Computed values

* amorphous Ga-Zn mixed oxide with a molar Ga-to-Zn ratio of 5:1, 60 Ga atoms, defect-free, melt-quenched sample 1: DFT (r2SCAN) (remark: not checked against measurements; a learned potential made the glass) SD over atoms of the Ga 1s chemical shift (initial state) 0.22 eV, most negative deviation of the initial-state gallium 1s binding energy from its mean -0.44 eV, maximum initial-state Ga 1s binding-energy shift relative to the mean over these atoms 0.55 eV